First-principles data

rev-vdW-DF2 gives HfZr₃S₃Se₅ (space group Cm) a mean atomic volume of 24.2 Å^3/atom.
OFR2 predicts that Y₄Co₃Pt (space group P4/mmm) has a calculated energy gap of 0.00 eV.
PBEsol predicts that GaAl₃P₂Sb₂ (space group Amm2) has a mean atomic volume of 24.4 Å^3/atom.
PBEsol gives ZnN₆ (space group C2) (at 2 gigapascals) (remark: doubtful) a hole conductivity effective mass (directional harmonic mean) of 1.751 m₀.
PET-MAD-S 1.6 (machine-learned potential) gives RhSbS (space group Pmn2₁) (constrained to the RhAsS lattice) a VRH shear modulus G of 73.75 GPa, an E_VRH of 199.6 GPa, a polycrystalline Poisson's ratio ν (Hill average) of 0.353, a longitudinal sound velocity v_l (polycrystalline) of 6.209 km/s, an isotropic aggregate V_S of 2.956 km/s and a Debye characteristic temperature from elastic data of 386.2 K.
r²SCAN+rVV10 predicts that BaAl2ZrO6 (space group P21/c) (at 2.5 GPa) has a hole conductivity effective mass (directional harmonic mean) of 1.490 m₀.
BEEF-vdW gives r-BS an enthalpy of formation of -0.44 eV per atom.
PBEsol gives Pd₆NiBi (space group P4/mmm) (+2% [001] uniaxial strain) an a of 3.942 angstrom, a c-axis lattice parameter of 7.855 angstrom, a theoretical density of 12.33 g/cm3, an average nearest-neighbor distance of 2.709 angstrom, a minimum first-shell coordination distance d_min of Pd of 2.683 angstrom and a largest Pd–ligand distance in the first coordination shell of 2.885 angstrom.